{"compound": "hydrogenated amorphous silicon (a-Si:H) containing 10% hydrogen (H12Si108 supercell)", "system": "reaction Si-H + CH3OH → Si-OCH3 + H2 of one molecule with one Si-H bond, at one 1.5 Å bond picked as typical, with the attacked Si bonded to H at 1.50, Si at 2.38, Si at 2.39 and Si at 2.41 Å, and the leaving H to 1 Si", "method": "rev-vdW-DF2 on r2SCAN+rVV10 geometries", "remark": "barely checked against measurements; a learned potential made the glass; some cells of the glass have a lower form; probably about 0.2 eV too low, to judge by coupled cluster on molecules", "saddle-point energy (isolated molecule + pristine glass taken as zero) [eV]": 2.25}
{"compound": "α-SiO2 (quartz) (10-10) with 7.6 vicinal Si–OH per nm²", "system": "etch step (*O)3Si(OH) + HF(g) + NH3(g) → (*O)3SiF + H2O(g) + NH3(g) (HF replacing OH, with NH3 as the proton's relay), 1.31 nm² cell", "method": "RPBE//r2SCAN+rVV10", "remark": "r2SCAN+rVV10 missed its lab check on barriers; a higher saddle may lie on the way; the saddle covers only a later part of the step", "E_TS (relative to separated reactants) [eV]": 0.57}